{"formula": "low-density a-InGaZnO4 model with ρ = 4.75 g·cm⁻³", "case": "Ga atom (bonded to 4 O; 3.40 Å from the defect) at interstitial H (charge -1; as H on metal; nearest metals Ga at 1.6 Å, In at 2.3 Å, Zn at 2.7 Å, Ga at 3.0 Å and Ga at 3.0 Å)", "xc": "HSE06 on r²SCAN geometries", "remark": "such values missed their lab check; a learned potential made the glass; usually not the lowest form at this charge; includes a lasting rearrangement of the glass", "C_Q (e²qQ/h) of ⁷¹Ga [MHz]": 25.9}